Computed values

| crystal | space group | method | atomic volume [Å³ per atom] |
|---|---|---|---|
| BeCd3Te4 | #38 | LDA | 29.6 |
| BaVNiSb2 | #119 | PBEsol | 24.0 |